Simulation summary

compound, space group, functional, electric field gradient (EFG) Vzz at magnesium nuclei [×10²¹ V/m²], η of the EFG at Mg, size of the Mg NMR quadrupolar coupling CQ [MHz], position of the highest-frequency peak in the magnesium NQR spectrum [MHz], electric field gradient (EFG) Vzz at copper nuclei [×10²¹ V/m²], η of the EFG at Cu
CuGaMg2, Cmcm, r²SCAN, -0.74, 0.71, 3.54, 0.983, 4.01, 0.69